Calculated properties

Compound  Space group  Functional  Remark  Result
BaMgCu2V2O8  P-3  PBEsol  -  elastic constant C13 73.64 GPa; elastic constant C33 145.5 GPa; elastic constant C44 46.28 GPa; Poisson's ratio (Hill average) 0.328; longitudinal speed of sound in a polycrystal 5.803 km/s; transverse speed of sound in a polycrystal 2.935 km/s
RbNaSn2Cl6  R3  PBEsol  -  elastic constant C13 10.42 GPa; elastic constant C33 14.94 GPa; elastic constant C44 5.25 GPa; Poisson's ratio (Hill average) 0.417; longitudinal speed of sound in a polycrystal 2.304 km/s; transverse speed of sound in a polycrystal 0.868 km/s
Co$_2$P$_2$Y  I4/mmm, tetragonal  PBEsol  -  elastic constant C13 106.3 GPa; elastic constant C33 273.1 GPa; elastic constant C44 126.1 GPa; largest spin moment on one atom 0.594 μB; Poisson's ratio (Hill average) 0.223; longitudinal speed of sound in a polycrystal 6.876 km/s
FePdRe  P3m1, trigonal  HSE06  not the ground state; doubtful  elastic constant C13 121.5 GPa; elastic constant C33 478.3 GPa; elastic constant C44 92.28 GPa; Poisson's ratio (Hill average) 0.325; longitudinal speed of sound in a polycrystal 5.361 km/s; transverse speed of sound in a polycrystal 2.732 km/s